DFT results

Formula  Theory  Remark  Result
Pm-3m SrTl(111) on top of P63/mmc Re(0001)  r²SCAN+rVV10  -  separation work 2.27 J/m2; shortest interatomic distance across the interface 2.91 Å; ΔΦ (film relative to the substrate) -1.42 eV
P-3m1 CaMg2As2(0001) on R-3m Sb2Te3(0001)  r²SCAN+rVV10  -  separation work 0.483 J/m2; shortest interatomic distance across the interface 2.96 Å; interface dipole barrier -0.453 eV
Aea2 Si2CN4(100) on top of Pm-3m Na3OCl(100)  r²SCAN+rVV10  -  separation work 2.21 J/m2; shortest interatomic distance across the interface 1.61 Å; interface dipole barrier 2.21 eV
K(110)–VN(110) interface  r²SCAN+rVV10  -  ideal work of separation (W_sep) 1.23 J/m2; W_adh (upper limit 2 × metal surface energy) 0.265 J/m2; wetting angle 0 °; interfacial distance 2.25 Å
Pnma PtSi(100) on top of C2/m CuNbO3(110)  r²SCAN+rVV10  this method failed a lab check: work of separation  separation work 1.61 J/m2
Im-3m Li(110) on top of P6222 TaGe2(10-10), lattice match 4  r²SCAN+rVV10  -  separation work 2.34 J/m2; shortest interatomic distance across the interface 2.43 Å; ΔΦ (film relative to the substrate) -1.40 eV
C2/m AlWO4(20-1) on top of I-42d AgInS2(101)  r²SCAN+rVV10  -  separation work 0.861 J/m2; shortest interatomic distance across the interface 2.28 Å; interface dipole barrier -0.597 eV
P4/nmm AcOCl(001) on top of P63/mmc MoTe2(0001)  r²SCAN+rVV10  -  separation work 0.257 J/m2; shortest interatomic distance across the interface 3.69 Å; interface dipole barrier 0.00264 eV
C2/m Y2Si2O7(110) on Fm-3m CaF2(111)  r²SCAN+rVV10  -  separation work 1.15 J/m2; shortest interatomic distance across the interface 2.21 Å; interface dipole barrier 0.362 eV
Fm-3m Al(111) on Cmc21 WP2(010), fit 2  r²SCAN+rVV10  -  separation work 1.64 J/m2; shortest interatomic distance across the interface 2.35 Å; ΔΦ (film relative to the substrate) -0.936 eV
Pm-3m RuAl(110) on Pnma GdGaO3(100)  r²SCAN+rVV10  this method failed a lab check: work of separation  separation work 2.12 J/m2
P21/m TiS3(10-1) on top of C2/c BiVO4(110), lattice match 3  r²SCAN+rVV10  -  separation work 0.389 J/m2; shortest interatomic distance across the interface 2.21 Å; interface dipole barrier 0.364 eV
P6/mmm HfB2(10-11) on top of P4/nmm AcOBr(001)  r²SCAN+rVV10  this method failed a lab check: work of separation  separation work 0.386 J/m2
Fm-3m Cu(110) on top of P63/mmc MnAs(10-11), lattice match 3  r²SCAN+rVV10  -  separation work 2.23 J/m2; shortest interatomic distance across the interface 2.36 Å; ΔΦ (film relative to the substrate) 0.816 eV
F-43m CdTe(110) on top of P42/nmc HgI2(001)  r²SCAN+rVV10  -  separation work 0.201 J/m2; shortest interatomic distance across the interface 3.49 Å; interface dipole barrier 0.107 eV
Pm-3m YbHg(110) on top of Ia-3 Tm2O3(110)  r²SCAN+rVV10  this method failed a lab check: work of separation  separation work 1.84 J/m2